Within r2SCAN, Ba2SrCaAu in P4/mmm, #123 is found to have an interband ε2 (3 eV) of 3.5 and an interband ε2 (5 eV) of 2.4.
KBiSn2Br8 in P2/m was studied in r2SCAN+rVV10, where its formation energy equals -1.0 eV per atom.
Within r2SCAN, Sr2Ni4ZnSb3 in P-4m2 is found to have a permittivity at 633 nm (ε1) of -4.9 and a permittivity at 633 nm (ε2) of 13.
Within r2SCAN, BaPd3Ag2 in P6/mmm (remark: metallic, and in good metals electrons carry most of the heat) is found to have an electronic thermal conductivity by Wiedemann Franz at 300 K of 50 W/(m K), a bulk over shear modulus of 2.37, a longitudinal sound speed of 3.99 km/s, a transverse sound speed of 2.07 km/s, a mean sound speed of 2.32 km/s, a Debye temperature of 252 K and a minimum lattice thermal conductivity of 0.60 W/(m K).
Within r2SCAN, PuRh3 in Pm-3m is found to have a computed band gap with spin-orbit coupling of 0.00 eV. Measurements on PuRh3 (Pm-3m) find a band gap of 0 eV (AuCu3 type, metallic, no gap).
The 121Sb Mössbauer spectrum of Na3SbO(PO4)2 in P212121 was studied in r2SCAN, where its isomer shift against InSb (Sb) equals 8.76 mm/s, its quadrupole coupling (Sb) equals 3.78 mm/s, its field gradient Vzz (Sb) equals -8.62 ×10²¹ V/m² and its field gradient's asymmetry (Sb) equals 0.18.
Within r2SCAN, NiRh5In6 in P2/m is found to have an interband ε2 (0.5 eV) of 42, an interband ε2 (0.75 eV) of 20, an interband ε2 (1 eV) of 17, an interband ε2 (1.25 eV) of 15, an interband ε2 (1.5 eV) of 14 and an interband ε2 (2 eV) of 14.
Cu5Sn in C2, #5 was studied in r2SCAN, where its unscreened plasma energy of free electrons equals 6.83 eV, its least unscreened plasma energy over polarisations equals 6.66 eV, its lowest plasmon equals 13.25 eV, its plasmonic quality −ε1/ε2 at 633 nm equals 1.5, its sunlight absorbed by an opaque piece equals 25 % and its daylight through a 10 nm film equals 39 %.